compound, space group, case, theory, result
Nb12Sn3Sb, Pmmm, -, DFT-r2SCAN, adhesion energy per unit area on MgO(001) from r2SCAN DFT 0.52 J/m^2; wetting ratio on MgO(001) (r2SCAN) 0.12
alpha-yttrium, -, "partner: MgO(001), face: (0 0 1)", DFT-r2SCAN, adhesion energy per unit area on MgO(001) from r2SCAN DFT 0.65 J/m^2
iron germanide, #123, "partner: MgO(001), face: (0 0 1)", DFT-r2SCAN, adhesion energy per unit area on MgO(001) from r2SCAN DFT 0.40 J/m^2
ThTe, Pm-3m, -, DFT-r2SCAN, adhesion energy per unit area on MgO(001) from r2SCAN DFT 0.32 J/m^2
cementite (iron carbide), -, -, DFT-r2SCAN, adhesion energy per unit area on MgO(001) from r2SCAN DFT 1.00 J/m^2; interface energy with MgO(001) (r2SCAN) 2.40 J/m^2; wetting ratio on MgO(001) (r2SCAN) 0.22
AuAs2, #205, partner: MgO(001), DFT-r2SCAN, adhesion energy per unit area on MgO(001) from r2SCAN DFT 0.19 J/m^2
BeNi9Ta2, #123, -, DFT-r2SCAN, adhesion energy per unit area on MgO(001) from r2SCAN DFT 0.89 J/m^2; wetting ratio on MgO(001) (r2SCAN) 0.16